Computed values

formula; case; theory; remark; ΔE_diss(0 K) [eV]
gas-phase dissociation ScCl2(OiPr) → ScCl2 + OiPr; -; B2GP-PLYP-D3(BJ)//ωB97X-D3(BJ); not checked against measurements; 5.41
the gas-phase dissociation H2CN → CH2 + N; parent molecule: methaniminyl radical; B2GP-PLYP-D3(BJ)//ωB97X-D3(BJ); not checked against measurements; 6.30
the gas-phase dissociation SiF(NMe2)2 → Si(NMe2)2 + F; -; r2SCAN-D4//ωB97X-D3(BJ); not checked against measurements; 4.89
ScBr2 + Br channel of gas-phase ScBr3 dissociation; -; PBE0-D3(BJ)//ωB97X-D3(BJ); not checked against measurements; 4.47
gas-phase dissociation AlH2(OEt) → AlH(OEt) + H; -; B2GP-PLYP-D3(BJ)//ωB97X-D3(BJ); not checked against measurements; 3.51
SnBrI + I channel of gas-phase SnBrI2 dissociation; -; B2GP-PLYP-D3(BJ)//ωB97X-D3(BJ); not checked against measurements; 0.95
gas-phase dissociation TaEtCl → TaEt + Cl; -; PBE0-D3(BJ)//ωB97X-D3(BJ); "not checked against measurements; a ground state's spin is unsure"; 5.24
gas-phase dissociation Si(NEt2) → Si + NEt2; -; PBE0-D3(BJ)//ωB97X-D3(BJ); not checked against measurements; 3.81
gas-phase dissociation AlMe2(CF3) → AlMe(CF3) + CH3; -; PBE0-D3(BJ)//ωB97X-D3(BJ); not checked against measurements; 3.42
InF + I channel of gas-phase InFI dissociation; -; CCSD(T)//ωB97X-D3(BJ); not checked against measurements; 0.62
the gas-phase dissociation Cu(nacnac)(PH3) → Cu(PH3) + nacnac; nacnac: N,N'-dimethyl-2,4-pentanediiminato; r2SCAN-D4//ωB97X-D3(BJ); not checked against measurements; 4.27
TaCl4(PH3) + Cl channel of gas-phase TaCl5(PH3) dissociation; -; ωB97M-V//ωB97X-D3(BJ); not checked against measurements; 3.54
gas-phase dissociation AlMe2(GeH3) → AlMe2 + GeH3; -; CCSD(T)//ωB97X-D3(BJ); not checked against measurements; 3.03
Ag–Cl bond in gas-phase AgCl; -; PBE0-D3(BJ)//ωB97X-D3(BJ); not checked against measurements; 3.10
the gas-phase dissociation AgCl(CNMe) → AgCl + CNMe; CNMe: methyl isocyanide; PBE0-D3(BJ)//ωB97X-D3(BJ); not checked against measurements; 1.71
ScCl2 + F channel of gas-phase ScFCl2 dissociation; -; CCSD(T)//ωB97X-D3(BJ); not checked against measurements; 7.08